Compound; Space group; Case; Method; Work function Φ [eV]
TiTaMnIr; -; film, in (110) orientation,, t ≈ 9 Å, outermost Ir atoms replaced with Pt; DFT (PBEsol); 4.52
tetragonal Sc2ZrIn; I4/mmm; (100) slab, d_slab = 8.8 Å; vdW-DF-cx; 3.53
tetragonal ScZr8; I4/mmm; (001) slab, d_slab = 4.4 Å; DFT (r2SCAN); 3.81
HfSTe; -; two-dimensional crystal; DFT (r2SCAN); 4.97